DFT results

triclinic Cu4 Ge1 Hg2 S4 Se4 Si1 (P1) by hybrid DFT (HSE06) (remark: doubtful: it includes the strain energy of another functional's geometry) → energy of mixing from Cu2HgGeS2Se2 and Cu2HgSiS2Se2 in the C2 structure 0.899 meV/atom